Calculated properties

YTaBr7Cl [P1, #1] by PBE+D3(BJ) => mixing energy relative to YTaCl8 and YTaBr8 in the P2 structure 0.403 meV/atom